Computed values

Calculations on the gas-phase ligand exchange ZrF4 + SiCl4 → ZrClF3 + SiCl3F with ωB97X-D3(BJ) yield a length of the new zirconium–chlorine bond in the first reaction product of 2.34 Å, a Mayer bond order (MBO) of the newly formed Zr–Cl bond in the first product of 1.04, a Hirshfeld atomic charge of zirconium in product 1 of 0.96 e, a new Si–F bond length in the second product of 1.58 Å, a Si-F Mayer BO (bond formed, product 2) of 1.18 and a Hirshfeld (stockholder) charge on the second product's Si atom of 0.42 e.